SG4 gives a (100) film of Ti2WB2 (about 9 Å thick (on the ordered crystal's own axes), with Sc for the outermost Ti) a work function φ of 3.3 eV. DFT-HSE06 gives a neutral interstitial H atom (H_i) in Ge2OF4 (Cc) (28 atoms per supercell) (remark: doubtful: the result may have an error that comes from the set-up or the analysis) a largest local spin magnetic moment μ_spin of 0.174 Bohr magnetons.